Simulation summary

Crystal; Space group; Case; Method; Result
Ta3MoSnP3; Amm2; at the lattice parameters of Ta3MoAsP3; r2SCAN-L; D(E) averaged from about 0.2 eV below to about 0.2 eV above EF 0.381 states/eV per atom
TiAg4Al; Cmmm; -; r2SCAN+SOC; D(E) averaged from about 0.2 eV below to about 0.2 eV above EF 0.381 states/eV per atom
Fe2CoIr6; P-31m; (0001) in-plane biaxial strain of +3%; DFT (r2SCAN); "D(E) averaged from about 0.2 eV below to about 0.2 eV above EF 0.816 states/eV per atom; spin polarisation in the vicinity of the Fermi level 0.05 %; largest atomic spin magnetic moment 3.206 μ_B; total energy per atom referenced to zero strain 45.30 meV/atom; mean in-plane stress (negative in compression) 16.53 GPa"
BaSr2CaPt; P4/mmm; -; AM05; D(E) averaged from about 0.2 eV below to about 0.2 eV above EF 0.713 states/eV per atom
RuCu4Al3; P3m1; -; DFT (r2SCAN); D(E) averaged from about 0.2 eV below to about 0.2 eV above EF 0.435 states/eV per atom
Ca2PdNiZn; Imm2; +1.5% biaxial strain in the (001) plane; r2SCAN+rVV10; "D(E) averaged from about 0.2 eV below to about 0.2 eV above EF 0.459 states/eV per atom; total energy per atom referenced to zero strain 2.629 meV/atom; mean in-plane stress (negative in compression) 1.482 GPa"
YCu3As2; P-3m1; at the lattice parameters of YCu3P2; DFT (r2SCAN); D(E) averaged from about 0.2 eV below to about 0.2 eV above EF 0.071 states/eV per atom
Nb5VMo2; C2; uniaxial strain ∥ [100]: -1.5%; DFT (r2SCAN); "D(E) averaged from about 0.2 eV below to about 0.2 eV above EF 0.971 states/eV per atom; total energy per atom referenced to zero strain 0.443 meV/atom; uniaxial stress (tension positive) -1.118 GPa"